Formula  Symmetry  Method  Result
Ce5PrN6  C2/m  r²SCAN  product of resistivity and electron mean free path along the least favourable axis 23.3 ×10⁻¹⁶ Ω m²; spin polarization of the current -61 %
Ba3Se2S  P-3m1  r²SCAN+rVV10  effective mass of electrons 0.43 m₀